Al6NbTi2 in C222, No. 21 by MACE-MPA-0 (machine-learned potential) => lowest Γ-point phonon frequency excluding acoustic modes (imaginary reported as negative) -69.17 1/cm
Hg4ZnSe5 in R3m by PET-MAD-S 1.6 (machine-learned potential) => lowest Γ-point phonon frequency excluding acoustic modes (imaginary reported as negative) 18.24 1/cm
Ag3AuSn4 in P2/m, No. 10 by SevenNet-l3i5 (machine-learned potential) => lowest Γ-point phonon frequency excluding acoustic modes (imaginary reported as negative) 22.30 1/cm
Mo3S8Sn in Pmm2, No. 25 by GFN1-xTB (tight binding) (remark: doubtful: it relaxed to a cell whose proportions differ from the given one's by over 8%) => lowest Γ-point phonon frequency excluding acoustic modes (imaginary reported as negative) 20.24 1/cm